Calculated properties

Y3Pd2 (R-3) was studied in r²SCAN, where its CIE L* equals 79, its CIE 1976 a* coordinate equals -2, its b* equals 9 and its CIE 1976 a,b chroma equals 10.
Within r²SCAN, CaLaPd2Cu2 (P-3m1) is found to have a CIE L* of 75, a CIE 1976 a* coordinate of -3, a b* of -3 and a CIE 1976 a,b chroma of 4.
Zr2Ga2Al (Fdd2) was studied in r²SCAN, where its CIE L* equals 76, its CIE 1976 a* coordinate equals 1, its b* equals 4 and its CIE 1976 a,b chroma equals 4.
Within r²SCAN, La5NiIn2 (Pbam) is found to have a CIE L* of 79, a CIE 1976 a* coordinate of -3, a b* of 3 and a CIE 1976 a,b chroma of 4.
Within r²SCAN, Sc6Ag5Al (Cmmm) is found to have a CIE L* of 70, a CIE 1976 a* coordinate of 4, a b* of -1 and a CIE 1976 a,b chroma of 5.
Within r²SCAN, Ta5Nb4Pd (P4/mmm) is found to have a CIE L* of 80, a CIE 1976 a* coordinate of 2, a b* of 7 and a CIE 1976 a,b chroma of 7.
Within r²SCAN, La4RhZn (F-43m) is found to have a CIE L* of 85, a CIE 1976 a* coordinate of -1, a b* of 10 and a CIE 1976 a,b chroma of 10.
Within r²SCAN, Y2Zn2GeSi (Pmmn) is found to have a CIE L* of 76, a CIE 1976 a* coordinate of -3, a b* of 8 and a CIE 1976 a,b chroma of 8.
Within r²SCAN, Ti4AuSnN2 (P-6m2) is found to have a CIE L* of 80, a CIE 1976 a* coordinate of -3, a b* of 4 and a CIE 1976 a,b chroma of 5.
CrPtB (Cmcm) was studied in r²SCAN, where its CIE L* equals 82, its CIE 1976 a* coordinate equals 2, its b* equals 6 and its CIE 1976 a,b chroma equals 6.
Within r²SCAN, ZnAl8 (I4/mmm) is found to have a CIE L* of 95, a CIE 1976 a* coordinate of -2, a b* of -1 and a CIE 1976 a,b chroma of 2.
Sc2RuAl4Ge2 (I4/mmm) was studied in r²SCAN, where its CIE L* equals 73, its CIE 1976 a* coordinate equals -1, its b* equals 0.00 and its CIE 1976 a,b chroma equals 1.
Within r²SCAN+rVV10, TlCa3I8 (R-3m) is found to have a CIE L* of 39, a CIE 1976 a* coordinate of 0.00, a b* of -6 and a CIE 1976 a,b chroma of 6.
Within r²SCAN, ZrNiRhAu (Pmmm) is found to have a CIE L* of 83, a CIE 1976 a* coordinate of 0.00, a b* of -1 and a CIE 1976 a,b chroma of 1.
Within r²SCAN, Ti4ZnAl5 (P4/m) is found to have a CIE L* of 77, a CIE 1976 a* coordinate of 0.00, a b* of 4 and a CIE 1976 a,b chroma of 4.
SrMn2O6 (P-31m) was studied in r²SCAN+U, where its CIE L* equals 46, its CIE 1976 a* coordinate equals -6, its b* equals -3 and its CIE 1976 a,b chroma equals 7.